Task: estimate the evGW0@PBEsol result for orthorhombic AlB₂N₃ [#36].
Answer: calculated band-gap energy 6.11 eV

Task: estimate the HSE06 result for monoclinic Hg₃ZnSeS₂Te [#8].
Answer: calculated band-gap energy 0.52 eV

Task: estimate the PBEsol result for ScYAuAg [F-43m].
Answer: calculated band-gap energy 0.00 eV

Experiment gives unstrained SiC (2H, P63mc) a band gap of 3.2 eV.
Task: estimate the HSE03 result for 2H-SiC [#186] (uniaxially strained by +1.2% along [11̄00]).
Answer: calculated band-gap energy 2.96 eV

Experiment gives unstrained CdO (rock-salt, Fm-3m) a band gap of 0.8 eV (298 K, indirect).
Q: What does r2SCAN give for wurtzite CdO [P63mc] (+1.5% biaxial strain in the (10-10) plane) (remark: doubtful: the gap is so narrow that the bands may be crossed or inverted)?
A: The calculated band-gap energy is 0.14 eV.

Task: estimate the OFR2 result for Cs2SnH6 [P-3m1].
Answer: calculated band-gap energy 1.85 eV

Task: estimate the GW (G0W0 from r2SCAN) result for trigonal Sr₃OS₂ [#164].
Answer: calculated band-gap energy 4.08 eV

Q: What does HISS+SOC give for monoclinic tin vanadium oxide (SnV₂O₆) [#15] (in the SnNb₂O₆ lattice)?
A: The calculated band-gap energy is 2.02 eV.